First-principles data

(10-10) face of beta-Si3N4 carrying 4.5 NH2 sites and 4.5 NH sites per nm², band of the antisymmetric N-H stretch of hydrogen-bonded NH2 bonded to Si (6 modes per cell), 1.3 nm² surface cell by r2SCAN+rVV10 (remark: not checked against measurements) -> IR intensity per cell from the dynamic dipole normal to the surface 0.2 km/mol
Si(111), with one H on each top Si atom, band of the skeletal bend at N bonded to two C and Hf (mixed with the skeletal bend at Hf bonded to three N and Si; 3 modes per cell) at the reacting site after the step Si-H* + Hf(NEtMe)4 → Si-Hf(NEtMe)3* + HNEtMe, 1.2 nm² cell by rev-vdW-DF2 (remark: not checked against measurements; the product may have lower forms) -> IR intensity per cell from the dynamic dipole normal to the surface 7.6 km/mol
α-cristobalite SiO2(101) with 4.9 single silanols per nm², band of the bend of OH bonded to Si (the higher in wavenumber of 2 such; one mode per cell) at the reacting site after the step O-H* + SiPh(OMe)3 → O-SiPh(OMe)2* + MeOH, 1.6 nm² cell by DFT (PBEsol) (remark: not checked against measurements; the product may have lower forms) -> IR intensity per cell from the dynamic dipole normal to the surface 7.3 km/mol
AlN(10-10) fully covered with Al–NH2 and N–H groups (one adsorbate per top-layer Al or N), band of the wag of NH2 bonded to Al (one mode per cell) at the reacting site after the step N-H* + HfCl4 → N-HfCl3* + HCl, 0.9 nm² surface cell by DFT (PBEsol) (remark: not checked against measurements; the product may have lower forms; less sure, as it couples to atoms that were held; rough, from few k-points) -> in-plane IR intensity per cell (x + y) 220 km/mol
α-Al2O3(0001) (hydroxylated, bridging OH: 15.3 nm⁻²), band of the bend of OH bonded to two Al and Mo (mixed with the bend of OH bonded to two Al; the highest in wavenumber of 4 such; one mode per cell) at the reacting site after the step O-H* + MoOCl4 → O-MoOCl3* + HCl, 1.4 nm² surface cell by DFT (PBEsol) (remark: not checked against measurements; the product may have lower forms; rough, from few k-points) -> in-plane IR intensity per cell (x + y) 470 km/mol
hydroxylated (-111) surface of monoclinic HfO2 with 2.3 terminal OH/nm² and 2.3 bridging OH/nm², band of the bend of OH bonded to two Hf (the higher in wavenumber of 2 such; 2 modes per cell) at the reacting site before the step O-H* + HfBr4 → O-HfBr3* + HBr, 1.3 nm² surface cell by rev-vdW-DF2 (remark: not checked against measurements) -> IR intensity per cell from the dynamic dipole normal to the surface 1.5 km/mol
otherwise H-covered Ge(110), band of the Ge-H stretch of GeH bonded to four Ge (one mode per cell) at the reacting site after the step GeH3* → GeH* + H2(g) (at two bonded surface atoms (Ge-GeH3 and Ge-H)), 1.4 nm² cell by DFT (PBEsol) (remark: not checked against measurements; the product may have lower forms) -> IR intensity per cell from the dynamic dipole normal to the surface 4.6 km/mol